Simulation summary

* beta1-Cu₃Al (space group Fm-3m): r2SCAN, from the optical spectrum plasma frequency ω_p of the free electrons 9.29 eV
* Sc₂Si₃ (space group P6/mmm): r2SCAN, from the optical spectrum plasma frequency ω_p of the free electrons 3.76 eV
* Sc₂C₃ (space group I-43d): r2SCAN, from the optical spectrum plasma frequency ω_p of the free electrons 1.50 eV
* Li₃CuS₈ (space group P2₁/c), wavelength: 633, thickness: 10: r2SCAN, from the optical spectrum plasma frequency ω_p of the free electrons 2.58 eV
* Ba₄PbBi₃O₁₂ (space group R-3): r2SCAN, from the optical spectrum plasma frequency ω_p of the free electrons 2.37 eV
* ScCu₃Ga₂ (space group P-3m1): r2SCAN, from the optical spectrum plasma frequency ω_p of the free electrons 5.85 eV
* PdAlO2 (space group R-3m): r2SCAN, from the optical spectrum plasma frequency ω_p of the free electrons 4.05 eV
* CaMg6Zn3 (space group P63mc): r2SCAN, from the optical spectrum plasma frequency ω_p of the free electrons 4.19 eV
* Y₃Cu₂O₆ (space group I4/mmm): r2SCAN, from the optical spectrum plasma frequency ω_p of the free electrons 3.01 eV
* SrCaVMoO₆ (space group P2₁), wavelength: 633, thickness: 10: r2SCAN, from the optical spectrum plasma frequency ω_p of the free electrons 1.73 eV
* Sr₂₁La₆O₂₆ (space group Immm): r2SCAN, from the optical spectrum plasma frequency ω_p of the free electrons 1.96 eV
* Ca2Y4Te5Cl2 (space group R-3m): r2SCAN+rVV10, from the optical spectrum plasma frequency ω_p of the free electrons 3.08 eV
* Li₅SiSb₄ (space group C2/m): r2SCAN, from the optical spectrum plasma frequency ω_p of the free electrons 4.23 eV
* Cu₃MgS₈ (space group R-3): r2SCAN, from the optical spectrum plasma frequency ω_p of the free electrons 3.23 eV
* Tl6Se3I (space group P21/m): r2SCAN+rVV10, from the optical spectrum plasma frequency ω_p of the free electrons 1.65 eV
* Hf₂Ni₂Sn (space group P4₂/mnm): r2SCAN, from the optical spectrum plasma frequency ω_p of the free electrons 2.41 eV